Formula, Space group, Functional, G [GPa], Young's modulus [GPa]
Ba2BiIrO6, R-3, r2SCAN meta-GGA, 42, 115
CIn2Te, "I-42d, no. 122", r2SCAN meta-GGA, 35, 89